First-principles data

Task: estimate the DFT-LDA result for the (11-20) surface of CoPt2Cu [R-3m] (13.4 Å film).
Answer: calculated band gap 0.0 eV